Simulation summary

| formula | symmetry | method | result |
|---|---|---|---|
| Ce₂PdCuSb₄ | P4̄m2, No. 115 | r²SCAN+rVV10 | 5d-projected electron count per Ce site in the occupied bands 2.4; centre of gravity of the occupied Ce 5d states with respect to the Fermi energy -2.70 eV; 4f-projected electron count per Ce site in the occupied bands 1.1; centre of gravity of the occupied Ce 4f states with respect to the Fermi energy -0.51 eV; 4d-projected electron count per Pd site in the occupied bands 9.3; centre of gravity of the occupied Pd 4d states with respect to the Fermi energy -3.23 eV |
| manganese(III) arsenate | Pnc2, No. 30 | hybrid DFT (HSE06) | max abs(m) in Mn atomic spheres 3.35 μB |
| LaPtGa₂Al₄ | P4/mmm, No. 123 | DFT (r2SCAN) | spectral reflectance R(λ) at 450 nm 50 %; spectral reflectance R(λ) at 550 nm 51 %; spectral reflectance R(λ) at 633 nm 51 %; spectral reflectance R(λ) at 650 nm 51 % |
| Tl₂ReF₇ | C2/c, No. 15 | DFT (r2SCAN) | electron effective mass 15.00 m_e |
| La₃PdZn | C2/m, No. 12 | DFT (r2SCAN) | mean La Bader volume 26.6 Å³; mean Pd Bader volume 29.4 Å³; mean Zn Bader volume 27.9 Å³ |
| Ra2CuPoO6 | I4/mmm | r²SCAN shifted to the HSE06 gap | long-wavelength refractive index 3.06; electronic part of the relative permittivity (ε_el) 9.38; RI at 589 nm 2.55; long-wavelength Δn 0.094; birefringence at a wavelength of 589 nm 0.584; direct absorption edge (α = 1 μm⁻¹) 0.87 eV |
| Sc₃Au₄Ge₂ | P6̄2m, No. 189 | DFT (r2SCAN) | closest Au–Ge contact distance 2.56 Å; first-neighbor distance r(Au–Au) 2.77 Å; closest Sc–Au contact distance 2.85 Å |
| Y₃Cu₉Zn₂ | Immm, No. 71 | DFT (r2SCAN) | Re(ε) at 633 nm -11; Im(ε) at 633 nm 13 |